{"formula": "Bi3Ba5F", "sg": "Pnma", "xc": "r²SCAN+rVV10", "formation enthalpy [eV/atom]": -1.73}
{"formula": "Ga9Ni2K", "sg": "P-62m", "xc": "r²SCAN", "formation enthalpy [eV/atom]": -0.24}
{"formula": "V3C", "sg": "P6322", "xc": "r²SCAN", "formation enthalpy [eV/atom]": -0.32}
{"formula": "CuLu3O6", "sg": "P-1", "xc": "r²SCAN+U", "formation enthalpy [eV/atom]": -3.10}
{"formula": "YGG (yttrium gallium garnet)", "xc": "r²SCANh", "formation enthalpy [eV/atom]": -2.85}
{"formula": "ilmenite cadmium metastannate", "sg": "R-3", "xc": "r²SCAN", "formation enthalpy [eV/atom]": -1.64}
{"formula": "V5Mg8O16", "sg": "Cm", "xc": "r²SCAN+U", "formation enthalpy [eV/atom]": -2.76}
{"formula": "ordered VW0.5Mo0.5", "sg": "Fm-3m", "xc": "r²SCAN", "formation enthalpy [eV/atom]": -0.10}
{"formula": "Ga5Co3Sc2", "sg": "Ibam", "xc": "r²SCAN", "formation enthalpy [eV/atom]": -0.42}
{"formula": "Na3GeTe3", "sg": "P2_1/c", "xc": "r²SCANh", "formation enthalpy [eV/atom]": -0.82}
{"formula": "HgCuAgGeTe4", "sg": "I-4", "xc": "HSE", "formation enthalpy [eV/atom]": -0.21}
{"formula": "Sn4InAg3Ba2", "sg": "C2", "xc": "r²SCAN", "formation enthalpy [eV/atom]": -0.45}
{"formula": "RuSi2", "sg": "Cmce", "xc": "r²SCAN", "formation enthalpy [eV/atom]": -0.56, "experimental value": "RuSi2 (phase not stated): formation enthalpy = -0.231 eV/atom (298 K)"}
{"formula": "GaIrSr2", "sg": "Amm2", "xc": "r²SCAN", "formation enthalpy [eV/atom]": -0.45}
{"formula": "laurionite-type lead hydroxyiodide", "xc": "r²SCAN", "formation enthalpy [eV/atom]": -1.05}
{"formula": "huntite-type yttrium gallium borate", "xc": "r²SCAN", "formation enthalpy [eV/atom]": -2.59}
{"formula": "AsSe2", "sg": "C2", "xc": "r²SCANh", "formation enthalpy [eV/atom]": -0.11}
{"formula": "Ga6Sr5O14", "sg": "P2_1/c", "xc": "r²SCAN", "formation enthalpy [eV/atom]": -2.56}
{"formula": "TiO2", "sg": "P21/m", "xc": "r²SCAN", "formation enthalpy [eV/atom]": -3.26, "experimental value": "TiO2 (rutile, P42/mnm): formation enthalpy = -3.252 eV/atom (298 K)"}
{"formula": "Ru6ScP4", "sg": "P-6m2", "xc": "r²SCAN", "formation enthalpy [eV/atom]": -0.79}
{"formula": "ScVO8S2", "sg": "P2_1/c", "xc": "HSE", "formation enthalpy [eV/atom]": -2.03}
{"formula": "KScS2O8", "sg": "C2/m", "xc": "r²SCAN+rVV10", "formation enthalpy [eV/atom]": -2.25}
{"formula": "CaAg2SnS4", "sg": "I-42m", "xc": "r²SCAN+rVV10", "formation enthalpy [eV/atom]": -0.79}
{"formula": "Na3SiTe3", "sg": "P2_1/c", "xc": "r²SCAN", "formation enthalpy [eV/atom]": -0.83}